Simulation summary

Measurements on CdSnP2 (I-42d) find a refractive index of 3.1 (chalcopyrite, at 1600 nm, in the basal plane) and a refractive index of 3.1 (chalcopyrite, at 1600 nm).
Task: estimate the r2SCAN+rVV10 shifted to the HSE06 gap result for chalcopyrite cadmium tin phosphide.
Answer: n$_{o}$(589 nm) 3.69 and index of refraction along c at a wavelength of 589 nm 3.72

Q: What does r2SCAN+U give for NaCe(CO$_{3}$)$_{2}$ [Pmc2$_{1}$, orthorhombic]?
A: The closest C–O contact distance is 1.28 Å, the closest Na–O contact distance is 2.31 Å and the closest Ce–O contact distance is 2.51 Å.